Zr28CuC24 (space group R-3), no spin; r2SCAN; formation energy from the elements: -0.9 eV/atom
Fe2TaN3 (space group Cmc21); r2SCAN; net magnetic moment μ: 0.0 μ_B/atom
BaCuSi (space group P63/mmc), (20-23)-oriented surface; r2SCAN; E_surf: 0.7 J/m²
PrOs2 (space group Fd-3m); r2SCAN+rVV10; theoretical density: 15.33 g cm⁻³; E_hull (compound itself excluded from the hull): 33 meV/atom; density of states at the Fermi energy: 1.12 per eV per atom
indium(I) tetrafluoroborate (space group Pnma), (211)-oriented surface; r2SCAN+rVV10 (remark: perhaps lowered by a distortion); E_surf: 0.2 J/m²
CaNi8Zn4 (space group I4/mmm); r2SCAN; calculated energy band gap: 0.0 eV
lithium iron(III) oxide (space group C2/m), (101)-oriented surface; r2SCAN; E_surf: 1.0 J/m²
RaSnO3 (space group P63/mmc); HSE06; calculated lowest direct bandgap: 3.10 eV
Fe5Co4Si (space group Cmmm); r2SCAN; net magnetic moment μ: 2.1 μ_B/atom
Au3GaAl8 (space group I4/mmm); r2SCAN; modulus of elasticity in shear: 54 GPa; Young's modulus: 139 GPa
W3FeB3 (space group Cmcm), (130) surface; r2SCAN; work function: 4.9 eV
BaAc9Ge2S8 (space group P4/nmm); r2SCAN; formation energy from the elements: -2.1 eV/atom
lithium dichromate (space group C2/m), (001)-oriented surface; HSE06, as a correction to r2SCAN+rVV10; ionisation potential at the HSE06 level: 9.23 eV; HSE06 electron affinity of the most stable surface: 5.52 eV
Ni11Mn3O16 (space group C2/m); r2SCAN+U; volume: 10 Å3/atom
Ta15Se28 (space group P321); r2SCAN+rVV10 (remark: the magnetic order is undecided); largest site-resolved magnetic moment: 0.45 μB; saturation magnetisation μ_0M_s: 0.00 T; absolute value of the spin polarization at EF: 0.00 %
ordered Cs2In1.5Al0.5SiP4 (space group I222); r2SCAN+rVV10; volume: 28 Å3/atom
Sb2SeS2 (space group Pnma); r2SCAN+rVV10; bulk modulus B0: 29 GPa
lanthanum oxide (space group Pbcn); r2SCAN; theoretical density: 6.27 g cm⁻³; E_hull (compound itself excluded from the hull): 56 meV/atom; crystal binding energy relative to isolated atoms: 6.90 eV/atom; vs experimental value: La2O3 (P-3m1): density 6.58 g/cm³, cohesive energy 7.04 eV per atom
BeNiF6 (space group Pbca); r2SCAN+rVV10; net magnetic moment μ: 0.0 μ_B/atom
ReAl6 (space group Cmcm); r2SCAN; formation energy from the elements: -0.2 eV/atom
IrN6F (space group Pnma), (100)-oriented surface; PET-MAD, on structures that it relaxed and DFT didn't (remark: on (100), next to F and Ir); Ea(H2(g) dissociative adsorption, MLIP//MLIP): 1.51 eV; MLIP activation barrier Ea for dissociation of adsorbed H2 at MLIP-optimized geometries: 1.58 eV; MLIP transition-state energy for H2 dissociation on MLIP-relaxed structures: 1.51 eV; MLIP energy of adjacent coadsorbed H2 fragments (MLIP-relaxed structures): 1.32 eV
LiLu2CuSe4 (space group Pm), (001) surface, another cut; r2SCAN+rVV10 (remark: may be polar); E_surf: 0.5 J/m²
LaY3O6 (space group R3); HSE06; calculated energy band gap: 5.7 eV
ScHf2Ti6N9 (space group R-3m); r2SCAN; bulk modulus B0: 280 GPa
HgCd2F6 (space group P-6), (10-11) surface; r2SCAN+rVV10; E_surf: 0.8 J/m²
Fe3Al2CO2 (space group P-3m1); r2SCAN; bulk modulus B0: 171 GPa
Sr3MnTi4O12 (space group P42/nmc); r2SCAN+U; volume: 12 Å3/atom
Mg5TeSe3S (space group P21); r2SCAN; theoretical density: 3.21 g cm⁻³; E_hull (compound itself excluded from the hull): 16 meV/atom; crystal binding energy relative to isolated atoms: 3.55 eV/atom
K2Si2O5 (space group P21/c); r2SCAN; modulus of elasticity in shear: 24 GPa; Young's modulus: 61 GPa; vs experimental value: K2Si2O5 (amorphous): shear modulus 18 GPa, Young's modulus 48.9 GPa
BaHfN2 (space group P4/nmm); r2SCANh; net magnetic moment μ: 0.0 μ_B/atom
HfZr2N2 (space group R-3m); r2SCAN; formation energy from the elements: -1.6 eV/atom
PtRuP8F24 (space group P-42m); HSE06+D3; net magnetic moment μ: 0.0 μ_B/atom